When double perovskite Ba<sub>2</sub>ScSbO<sub>6</sub> is calculated with DFT (r2SCAN), the r2SCAN high-frequency relative permittivity is 4.20.
When CsAsS2O8 in P1 is calculated with DFT (r2SCAN), the r2SCAN high-frequency relative permittivity is 2.54.
We ran DFT (r2SCAN) on tetragonal ZnGeTe<sub>5</sub> in I-4, #82 and found that its r2SCAN high-frequency relative permittivity is 14.57.
When NaCaAs in P-62m is calculated with DFT (r2SCAN), the r2SCAN high-frequency relative permittivity is 7.58.
We ran DFT (r2SCAN) on double perovskite Ba<sub>2</sub>CdTeO<sub>6</sub> and found that its r2SCAN high-frequency relative permittivity is 4.11.
We ran DFT (r2SCAN) on rhombohedral CuMg<sub>2</sub>SbS<sub>4</sub> in R3m, #160 and found that its r2SCAN high-frequency relative permittivity is 9.19.
We ran DFT (r2SCAN) on Sr2MgWO6 in I4/m and found that its r2SCAN high-frequency relative permittivity is 4.05.
We ran DFT (r2SCAN) on tetragonal SrGa<sub>2</sub>I<sub>4</sub> in I4/mmm, #139 and found that its r2SCAN high-frequency relative permittivity is 5.88.
We ran DFT (r2SCAN) on rhombohedral RbBe<sub>2</sub>(BO<sub>3</sub>)F<sub>2</sub> in R32, #155 and found that its r2SCAN high-frequency relative permittivity is 2.16.
We ran DFT (r2SCAN) on orthorhombic KBr<sub>3</sub> in Pbcn, #60 and found that its r2SCAN high-frequency relative permittivity is 3.58.
When LiCeNS in P4/nmm is calculated with DFT (r2SCAN), the r2SCAN high-frequency relative permittivity is 8.38.
We ran DFT (r2SCAN) on defect chalcopyrite CdGa2Se4 in I-4 and found that its r2SCAN high-frequency relative permittivity is 6.60. Experiment gives it an electronic permittivity of 6.7 (in the basal plane).
We ran DFT (r2SCAN) on Ruddlesden-Popper Ca<sub>3</sub>Ti<sub>2</sub>O<sub>7</sub> and found that its r2SCAN high-frequency relative permittivity is 4.88.
We ran DFT (r2SCAN) on orthorhombic AgC<sub>4</sub>N<sub>3</sub> in Cmcm, #63 and found that its r2SCAN high-frequency relative permittivity is 2.57.
When cubic TlBa<sub>2</sub>NbO<sub>6</sub> in Fm-3m, #225 is calculated with DFT (r2SCAN), the r2SCAN high-frequency relative permittivity is 5.05.
We ran DFT (r2SCAN) on monoclinic Tl<sub>4</sub>MoO<sub>5</sub> in C2, #5 and found that its r2SCAN high-frequency relative permittivity is 6.49.
We ran DFT (r2SCAN) on monoclinic LaTaON<sub>2</sub> in Cc, #9 and found that its r2SCAN high-frequency relative permittivity is 8.83.
When HgSiO3 in R-3 is calculated with DFT (r2SCAN), the r2SCAN high-frequency relative permittivity is 5.45.
When rhombohedral In<sub>2</sub>O<sub>3</sub> is calculated with DFT (r2SCAN), the r2SCAN high-frequency relative permittivity is 4.47. In the lab, In2O3 (Ia-3) shows an electronic permittivity of 4.5.
We ran DFT (r2SCAN) on chalcopyrite LiGaTe<sub>2</sub> and found that its r2SCAN high-frequency relative permittivity is 6.63.
We ran DFT (r2SCAN) on Ba2RuH6 in Fm-3m and found that its r2SCAN high-frequency relative permittivity is 4.19.
We ran DFT (r2SCAN) on tetragonal RbHf<sub>2</sub>N<sub>3</sub> in I4/mmm, #139 and found that its r2SCAN high-frequency relative permittivity is 6.27.
We ran DFT (r2SCAN) on tetragonal Li<sub>2</sub>CdGeO<sub>4</sub> in I-42m, #121 and found that its r2SCAN high-frequency relative permittivity is 3.39.
We ran DFT (r2SCAN) on orthorhombic ordered Ag<sub>2</sub>Se<sub>0.5</sub>S<sub>0.5</sub> in Amm2, #38 and found that its r2SCAN high-frequency relative permittivity is 7.68.